First-principles data

Ga2SeS (P6_3mc) by PET-MAD-S 1.6+D3(BJ) (machine-learned potential) → mean atomic volume 22.9 A^3/atom
TiNiGeSi (Pmn21), +2.25% shear strain between [001] and [100] by DFT (PBE) → near-Fermi-level density of states (DOS, window half-width ≈ 0.2 eV) 0.338 states/eV per atom, strain-induced change in total energy 0.617 meV per atom, tangential stress 0.641 GPa
hexagonal LiO (P63/mmc) by r2SCAN meta-GGA → hole conductivity effective mass (directional harmonic mean) 3.050 m₀
Mo3WS8 (Imm2), ε_[100] = +1%, uniaxial by DFT-LDA → mean atomic volume 17.0 A^3/atom